Computed values

asymmetric 27.8° grain boundary (2 -8 7)/(-10 4 1) (Σ13) in bcc Mo / r2SCAN meta-GGA / excess volume per area 0.21 Å / shortest Mo-Mo distance 2.43 Å
the asymmetric 43.1° grain boundary (3 -15 5)/(13 -9 3) (Σ37) in fcc Ir / r2SCAN meta-GGA / excess volume per area 0.41 Å / shortest Ir-Ir distance 2.42 Å
70°-misoriented asymmetric (1 -1 0)/(5 -1 -12) grain boundary in C11b-phase MoSi2 / r2SCAN meta-GGA / excess volume per area 0.16 Å / shortest Si-Si distance 2.37 Å / shortest Si-Mo distance 2.44 Å / shortest Mo-Mo distance 2.69 Å